Simulation summary

## SrCaAs2P4 [P1]
HSE06 results
mean nearest-neighbour (NN) distance of strontium for a coordination number of 9: 3.224 Å

## BaSrSnO4 [Cmcm]
HSE06 results
mean nearest-neighbour (NN) distance of strontium for a coordination number of 9: 2.805 Å